Calculated properties

compound & case & functional & remark & Arrhenius desorption activation energy of the intact molecule at 250 °C [eV] & log10(k$_{des}$/s⁻¹) for molecular desorption at 150 °C & log10(k$_{des}$/s⁻¹) for molecular desorption at 250 °C & log10(k$_{des}$/s⁻¹) for molecular desorption at 350 °C & log10(k$_{des}$/s⁻¹) for molecular desorption at 450 °C \\
\hline
amorphous SiO2 with 4.1 OH per nm² & butanal adsorbed, 1.45 nm² cell & transition-state theory on optB88-vdW//r2SCAN+rVV10 & not checked against measurements; one patch of a glass that a learned potential made; the slab has a lower form & 1.25 & 3.0 & 5.9 & 7.8 & 9.2 \\